Computed values

r²SCAN+rVV10 run on HfF4(100) facet, ligand transfer F* + Zn(CH3)2 → CH3* + ZnF(CH3), which hands CH3 to a top Hf atom (originally bonded to 6 F), periodic surface cell, 1.52 nm² in area (remark: the saddle covers only part of the step; the saddle may be that of another motion) finished: interatomic C-Hf distance in the activated complex (bond made by the reaction) = 2.41 Å, interatomic Zn-F distance in the activated complex (bond made by the reaction) = 2.11 Å, Zn-C separation at the saddle point (bond broken in the reaction) = 2.08 Å, F-Hf separation at the saddle point (bond broken in the reaction) = 1.96 Å, lower bound on ν‡, the imaginary frequency at the saddle point = 26 cm^-1